Tl2CuPaSe4 (P2/m)
functional: r²SCAN+rVV10
atomic volume: 26.1 A^3/atom

monoclinic Ba3Pd4Sn2 (No. 12)
functional: r2SCAN meta-GGA
atomic volume: 28.9 A^3/atom

tetragonal CrNiPdPt (No. 119)
functional: r2SCAN meta-GGA
atomic volume: 13.7 A^3/atom

triclinic C36H28CuN2O2 (No. 2)
functional: r²SCAN+rVV10
atomic volume: 9.5 A^3/atom

orthorhombic WRhIr2 (No. 38)
functional: r2SCAN meta-GGA
atomic volume: 14.3 A^3/atom

La2MgCu4Ga3 (P-4m2)
functional: r2SCAN meta-GGA
atomic volume: 18.9 A^3/atom

YMgAg2 (Fm-3m)
functional: r2SCAN meta-GGA
atomic volume: 21.1 A^3/atom

rhombohedral CaRh2TeO6 (No. 146)
functional: r2SCAN meta-GGA
atomic volume: 11.9 A^3/atom